Computed values

| formula | case | theory | remark | C_Q(¹¹⁵In) [MHz] |
|---|---|---|---|---|
| low-density a-InGaZnO4 model with ρ = 5.53 g·cm⁻³ | In atom (bonded to 5 O at 2.03 to 2.26 Å), defect-free, quenched sample 7 | HSE06 on r²SCAN geometries | such values missed their lab check, which had only other elements; a learned potential made the glass | -378 |